1. titanium cobalt nickel silicide (Ti4CoNi3Si4) (Pm, #6): LDA (remark: doubtful: it includes the strain energy of another functional's geometry) enthalpy of mixing ΔH_mix from the Pnma end members TiCoSi and TiNiSi 3.535 meV atom⁻¹